Computed values

With PET-MAD-S 1.6 (machine-learned potential), we obtain for monoclinic ordered In0.75Al0.25Sb (P2/m) (strained +3.6% in shear between [100] and [010]) an elastic strain energy of 2.833 meV per atom and a σ_shear of 0.950 GPa.

Calculations on Ga5AsSe4 (Immm) with MACE-MPA-0 (machine-learned potential) yield a K0 of 57 GPa.